- BaCa2SnBr8 (P2/m, #10): DFT-HSE06 calculated band gap Eg 3.94 eV
- Cs2PtBr3Cl (Amm2, #38): DFT-HSE06 calculated band gap Eg 3.13 eV
- C17H18N4S (P-1, #2): DFT-HSE06 calculated band gap Eg 3.22 eV
- Cs3Pd2Br7 (I4/mmm, #139): DFT-HSE06 calculated band gap Eg 1.23 eV
- Y3Mg3Rh2Ir (P-62m, #189): DFT-r2SCAN calculated band gap Eg 0.00 eV
- C20H10Cl2N2 (C2/c, #15): DFT-HSE06 calculated band gap Eg 2.34 eV
- LaRh2GaGe (I4mm, #107): DFT-HSE06 calculated band gap Eg 0.00 eV
- VW2Ir3 (Pmmm): DFT-r2SCAN calculated band gap Eg 0.00 eV